Computed values

compound & symmetry & theory & result \\
\hline
Ge2O8PaSc & I-4m2 & DFT-r2SCAN & mean atoms-in-molecules (AIM) charge on Sc 2.20 e; mean atoms-in-molecules (AIM) charge on Pa 3.12 e; mean atoms-in-molecules (AIM) charge on Ge 2.47 e; mean atoms-in-molecules (AIM) charge on O -1.28 e \\
Gd2O5Zr & Cmcm & DFT-r2SCAN & mean atoms-in-molecules (AIM) charge on Gd 2.14 e; mean atoms-in-molecules (AIM) charge on Zr 2.66 e; mean atoms-in-molecules (AIM) charge on O -1.39 e \\
TaO2Cl & Cmcm & r2SCAN+rVV10 & mean atoms-in-molecules (AIM) charge on Ta 2.99 e; mean atoms-in-molecules (AIM) charge on O -1.19 e; mean atoms-in-molecules (AIM) charge on Cl -0.60 e \\
LiTlI4 & I-4 & r2SCAN+rVV10 & mean atoms-in-molecules (AIM) charge on Li 0.89 e; mean atoms-in-molecules (AIM) charge on Tl 0.78 e; mean atoms-in-molecules (AIM) charge on I -0.42 e \\
Ag4LaMg8 & I4/mmm & DFT-r2SCAN & mean atoms-in-molecules (AIM) charge on La 1.11 e; mean atoms-in-molecules (AIM) charge on Mg 1.14 e; mean atoms-in-molecules (AIM) charge on Ag -2.49 e \\
Cl12GeSn5 & C2/m & r2SCAN+rVV10 & mean atoms-in-molecules (AIM) charge on Sn 1.34 e; mean atoms-in-molecules (AIM) charge on Ge 1.19 e; mean atoms-in-molecules (AIM) charge on Cl -0.66 e \\
NaMo(SO4)2 & P-3 & r2SCAN+U & mean atoms-in-molecules (AIM) charge on Na 0.94 e; mean atoms-in-molecules (AIM) charge on Mo 2.14 e; mean atoms-in-molecules (AIM) charge on S 4.09 e; mean atoms-in-molecules (AIM) charge on O -1.41 e \\
YScCSe & P-6m2 & DFT-r2SCAN & mean atoms-in-molecules (AIM) charge on Y 1.84 e; mean atoms-in-molecules (AIM) charge on Sc 1.77 e; mean atoms-in-molecules (AIM) charge on C -2.23 e; mean atoms-in-molecules (AIM) charge on Se -1.37 e \\
CdFr2Te2 & Ibam & r2SCAN+rVV10 & mean atoms-in-molecules (AIM) charge on Fr 0.76 e; mean atoms-in-molecules (AIM) charge on Cd 0.53 e; mean atoms-in-molecules (AIM) charge on Te -1.03 e \\
HfRb2Se6Y2 & C2/m & r2SCAN+rVV10 & mean atoms-in-molecules (AIM) charge on Rb 0.81 e; mean atoms-in-molecules (AIM) charge on Y 1.96 e; mean atoms-in-molecules (AIM) charge on Hf 2.15 e; mean atoms-in-molecules (AIM) charge on Se -1.28 e \\
Sc12NiIn3 & P4/mmm & DFT-r2SCAN & mean atoms-in-molecules (AIM) charge on Sc 0.89 e; mean atoms-in-molecules (AIM) charge on Ni -2.76 e; mean atoms-in-molecules (AIM) charge on In -2.41 e \\
FeMnW & Imma & DFT-r2SCAN & mean atoms-in-molecules (AIM) charge on W 0.18 e; mean atoms-in-molecules (AIM) charge on Mn 0.08 e; mean atoms-in-molecules (AIM) charge on Fe -0.26 e \\
Co6LaSi4 & P-6m2 & DFT-r2SCAN & mean atoms-in-molecules (AIM) charge on La 1.41 e; mean atoms-in-molecules (AIM) charge on Co -0.29 e; mean atoms-in-molecules (AIM) charge on Si 0.09 e \\
K5Ti2S6 & C2/c & r2SCAN+rVV10 & mean atoms-in-molecules (AIM) charge on K 0.83 e; mean atoms-in-molecules (AIM) charge on Ti 1.70 e; mean atoms-in-molecules (AIM) charge on S -1.26 e \\
Al2BaP2 & P2_1/m & DFT-r2SCAN & mean atoms-in-molecules (AIM) charge on Ba 1.36 e; mean atoms-in-molecules (AIM) charge on P -2.14 e \\
Sc9Ni5Ge8 & Immm & DFT-r2SCAN & mean atoms-in-molecules (AIM) charge on Sc 1.48 e; mean atoms-in-molecules (AIM) charge on Ni -0.60 e; mean atoms-in-molecules (AIM) charge on Ge -1.29 e \\
AcCs4Se8U3 & R-3m & r2SCAN+rVV10 & mean atoms-in-molecules (AIM) charge on Cs 0.77 e; mean atoms-in-molecules (AIM) charge on Ac 1.98 e; mean atoms-in-molecules (AIM) charge on U 1.85 e; mean atoms-in-molecules (AIM) charge on Se -1.32 e \\
Be2Nb2Pt & P4/mbm & DFT-r2SCAN & mean atoms-in-molecules (AIM) charge on Nb 0.93 e; mean atoms-in-molecules (AIM) charge on Pt -3.11 e \\
CrMo2W & F-43m & DFT-r2SCAN & mean atoms-in-molecules (AIM) charge on W -0.29 e; mean atoms-in-molecules (AIM) charge on Mo -0.01 e; mean atoms-in-molecules (AIM) charge on Cr 0.31 e \\
La2Ni4Zn5 & Fmmm & DFT-r2SCAN & mean atoms-in-molecules (AIM) charge on La 1.41 e; mean atoms-in-molecules (AIM) charge on Ni -0.55 e; mean atoms-in-molecules (AIM) charge on Zn -0.13 e \\
C14 YMg2 & P63/mmc & DFT-r2SCAN & mean atoms-in-molecules (AIM) charge on Y 1.14 e \\
AlHf4Ni15 & P4/mmm & DFT-r2SCAN & mean atoms-in-molecules (AIM) charge on Hf 1.60 e; mean atoms-in-molecules (AIM) charge on Ni -0.56 e; mean atoms-in-molecules (AIM) charge on Al 1.96 e \\
Co6MoV & P-6m2 & DFT-r2SCAN & mean atoms-in-molecules (AIM) charge on V 1.14 e; mean atoms-in-molecules (AIM) charge on Mo 0.70 e; mean atoms-in-molecules (AIM) charge on Co -0.31 e \\
In2MgPt9 & P4/mmm & DFT-r2SCAN & mean atoms-in-molecules (AIM) charge on Mg 1.66 e; mean atoms-in-molecules (AIM) charge on Pt -0.44 e; mean atoms-in-molecules (AIM) charge on In 1.15 e \\
B2Li3O6Y & P2_1/c & DFT-r2SCAN & mean atoms-in-molecules (AIM) charge on Li 0.90 e; mean atoms-in-molecules (AIM) charge on Y 2.28 e; mean atoms-in-molecules (AIM) charge on B 2.41 e; mean atoms-in-molecules (AIM) charge on O -1.63 e \\
GeTe4Ti & Cmc2_1 & r2SCAN+rVV10 & mean atoms-in-molecules (AIM) charge on Ti 1.46 e; mean atoms-in-molecules (AIM) charge on Ge 0.22 e; mean atoms-in-molecules (AIM) charge on Te -0.42 e \\
Al3Ti4Zn & P4/mmm & DFT-r2SCAN & mean atoms-in-molecules (AIM) charge on Ti 0.84 e; mean atoms-in-molecules (AIM) charge on Zn -1.01 e; mean atoms-in-molecules (AIM) charge on Al -0.78 e \\
As2HfPd & P4/nmm & DFT-r2SCAN & mean atoms-in-molecules (AIM) charge on Hf 1.77 e; mean atoms-in-molecules (AIM) charge on Pd -0.31 e; mean atoms-in-molecules (AIM) charge on As -0.73 e \\
Ba2Cr2LaO8Ta & P4/mmm & r2SCAN+U & mean atoms-in-molecules (AIM) charge on Ba 1.58 e; mean atoms-in-molecules (AIM) charge on La 2.03 e; mean atoms-in-molecules (AIM) charge on Cr 1.38 e; mean atoms-in-molecules (AIM) charge on Ta 2.99 e; mean atoms-in-molecules (AIM) charge on O -1.37 e \\
LaMnO6SrW & I-4 & r2SCAN+U & mean atoms-in-molecules (AIM) charge on Sr 1.64 e; mean atoms-in-molecules (AIM) charge on La 2.15 e; mean atoms-in-molecules (AIM) charge on Mn 1.55 e; mean atoms-in-molecules (AIM) charge on W 2.82 e; mean atoms-in-molecules (AIM) charge on O -1.36 e \\
Br8CaPb2Sr & P2/m & r2SCAN+rVV10 & mean atoms-in-molecules (AIM) charge on Sr 1.60 e; mean atoms-in-molecules (AIM) charge on Ca 1.57 e; mean atoms-in-molecules (AIM) charge on Pb 1.24 e; mean atoms-in-molecules (AIM) charge on Br -0.71 e \\
BTiW & Fmmm & DFT-r2SCAN & mean atoms-in-molecules (AIM) charge on Ti 1.29 e; mean atoms-in-molecules (AIM) charge on W 0.00 e; mean atoms-in-molecules (AIM) charge on B -1.29 e \\